DFT results

Q: What does r²SCAN give for BiO6Pb2Ta in No. 123 (at 4 GPa)?
A: The lattice constant a is 4.194 Å, the lattice constant c is 8.420 Å, the density is 10.09 g/cm³, the mean distance to the nearest neighbour is 2.214 Å, the shortest distance from Bi to its first shell of neighbours is 2.097 Å and the longest distance from Bi to its first shell of neighbours is 2.288 Å.